Simulation summary

Q: What does HSE06-D3(BJ)//r2SCAN+rVV10 give for the reaction La* + 3 Cl* + Hhfac(g) → La vacancy + LaCl2(hfac)(g) + HCl(g) at a top La atom (originally bonded to 8 Cl) on LaCl3(10-10) facet (1.96 nm² surface cell) (remark: r2SCAN+rVV10 missed its lab check on which materials etch)?
A: The overall reaction energy per atom removed is 4.53 eV.

Task: estimate the r2SCAN+rVV10//rev-vdW-DF2 result for the reaction Ir(C2H4)2(Cp)* → Ir(C2H4)2* + (Cp)* on Al/Ir-terminated IrAl(110) (remark: the same calculation in rev-vdW-DF2 missed its lab check; the path may rise further; a lower path, on which other bonds change too, may exist; only an estimate, as no saddle converged).
Answer: activation barrier relative to the adsorbed reactant 1.40 eV and Ea,app (from the gas-phase reactant) 0.56 eV

Q: What does r2SCAN+rVV10 give for rutile TiO2 ((001) epitaxial film at a biaxial misfit strain of +2%, I-4 phase) (remark: not checked against measurements; its symmetry isn't settled)?
A: The fractional contribution of oxygen to the valence band edge is 0.95, the fractional contribution of titanium to the valence band edge is 0.05 and the normalised weight w_Ti at the conduction band edge is 0.96.

Q: What does RPBE//rev-vdW-DF2 give for Si2Cl6 on Ni-terminated δ-Ni2Si(100), axes b < a < c (remark: the same calculation in rev-vdW-DF2 missed its lab check)?
A: The adsorbate binding energy (negative = attractive) is 0.27 eV and the formation energy (gas-phase references: HCl, SiH4, H2) is -3.74 eV.

Q: What does rev-vdW-DF2 give for an adlayer of F atoms on Mo/Si-terminated t-MoSi2(110) (surface cell area 1.25 nm²) (remark: at best metastable in rev-vdW-DF2)?
A: The φ (coverage 16.8 nm⁻²) is 7.87 eV and the average QTAIM (Bader) charge per adsorbate at 16.8 nm⁻² is -0.72 e.

Q: What does r2SCAN ΔSCF give for an O atom (neighbours Ga at 1.89 Å (which has 5 O), In at 2.13 Å (5 O), In at 2.14 Å (6 O)) in a-InGaO (In:Ga = 1:1) (sample 4, generated by quenching, no defect introduced) (remark: not checked against measurements; a learned potential made the glass)?
A: The O 1s chemical shift in binding energy, referenced to the average of all O sites in the defect-free film is -0.83 eV.

Q: What does PW6B95-D3(BJ)//ωB97X-D3(BJ) give for IrH(CO)4 + CH3 → Ir(CO)4 + CH4 (abstraction, gas phase) (remark: the same calculation in ωB97M-V missed its lab check on transition metals' reaction enthalpies; strong spin-orbit coupling is left out)?
A: The ΔHr(T = 298 K) is -145.6 kJ mol⁻¹.

Q: What does r2SCAN with semicore states give for an O atom (bonded to 1 In and 3 Zn at 1.97 to 2.12 Å) in a-InZnO (In:Zn = 1:2) (sample 1, generated by quenching, no defect introduced) (remark: such values missed their lab check; a learned potential made the glass)?
A: The ¹⁷O quadrupole coupling C_Q (eQV_zz/h) is -1.80 MHz.

Task: estimate the r2SCAN+rVV10 result for CF3/Si(100)-(2×1) with OH and H on opposite ends of each dimer and every OH on the same side of the row (coverage 0.85 per nm², reacted: split into CF2 (on Si) and F (on Si), 1 C-F bond opened) (remark: not checked against measurements; other products may be lower).
Answer: ΔE_ads, reactive, from the gas phase (exothermic < 0) -2.25 eV

Q: What does HISS give for the Ir_{i} defect in α-quartz silica (space group P3221) (spin-polarized, total moment 0 μB at charge state +3 and 1 μB at charge state +2, not the lowest-energy structure but a metastable one at charge state +2) (remark: an unsure charge correction)?
A: The configuration-coordinate difference ΔQ between the q = +3 and q = +2 equilibrium geometries is 7.13 amu^½ Å and the largest atom displacement on changing charge state, +3/+2 is 0.32 Å.

Q: What does harmonic transition-state theory on r2SCAN+rVV10//rev-vdW-DF2 give for dissociation of adsorbed C2H2 into CHC* and H* on Al-terminated Al3Ta(110) (remark: the same calculation in rev-vdW-DF2 missed its lab check on barriers)?
A: The log10(kf/s⁻¹) at 200 °C is 1.2, the log10(kf/s⁻¹) at 300 °C is 3.3, the log10(kf/s⁻¹) at 400 °C is 4.8, the lg(k_rev/s⁻¹) at 300 °C, site-normalised, unit coverages is 7.4 and the log10 of the reactive sticking probability at 300 °C is 0.0.

Task: estimate the r2SCAN-D4//ωB97X-D3(BJ) result for the gas-phase dissociative ionization e⁻ + CrO2HEt → CrO2Et + H⁺ + 2 e⁻ (remark: not checked against measurements; the double hybrid and the other functionals disagree).
Answer: thermochemical threshold at 0 K 15.94 eV

Task: estimate the CCSD(T)//ωB97X-D3(BJ) result for gaseous ReI3 (name: rhenium triiodide) (remark: not checked against measurements).
Answer: ionisation energy (vertical) 7.85 eV, adiabatic IE 7.62 eV and EA_ad 2.94 eV

Q: What does r2SCAN+rVV10 give for the reaction HfCp(NMe2)3 → C11H22HfN3* + H* (by C-H scission; HfCp(NMe2)3 = (cyclopentadienyl)tris(dimethylamido)hafnium) at a full inhibitor layer of 2,2,6,6-tetramethyl-3,5-heptanedione (enol) (bound by Hthd → C11H19O2* + ½ H2; 1.3 per nm²) on clean W(110) (1.48 nm² supercell) (remark: not checked against measurements)?
A: The apparent barrier (transition state vs. separated reactants) is 0.33 eV, the ETS − EIS, with the adsorbed state as initial state (IS) is 1.12 eV and the transition-state destabilization by the inhibitor (positive if raised), inhibited minus uninhibited surface at their respective best sites is 3.54 eV.

Task: estimate the RPBE on rescaled r2SCAN geometries result for the H_{i} defect in ScAl (space group Pm-3m) (H absorbed from H2 gas into its preferred site, coordinated to 2 Al and 4 Sc) (remark: not checked against measurements).
Answer: solution energy E_sol excluding zero-point energy 0.39 eV and heat of solution with the ZPE correction calculated in r2SCAN 0.40 eV

Q: What does one-shot HSE06 on r2SCAN+rVV10 orbitals and geometries give for a free-standing (001) film of 6 cation layers cut from α-PbO2-type (Pbcn) GeO2 (indexed on a 4.3 × 5.3 × 4.8 Å cell, bare) (remark: not checked against measurements; the k-mesh can miss a band edge)?
A: The average bulk-based EA of the two surfaces is 5.01 eV.